Calculated properties

## Br₄CdNa₂ (Cmmm), Naᵢ× defect, 28-atom cell
mBEEF results
theoretical largest Eg near the Fermi energy: 3.639 eV
theoretical energy separation between the highest filled and lowest empty states: 0.000 eV

## Ag₄Al (C2/m)
vdW-DF results
electronic density of states near the Fermi level (within about 0.4 eV): 0.271 states/eV per atom

## CaPtSb (Pnma), Si(Sb) defect, 1 in 8
HSE06 hybrid DFT results
electronic density of states near the Fermi level (within about 0.4 eV): 0.308 states/eV per atom

## BBaPd₄ (Pnma), Au(Pd) defect (11-fold site), 1 in 16
HSE03 results
electronic density of states near the Fermi level (within about 0.4 eV): 0.256 states/eV per atom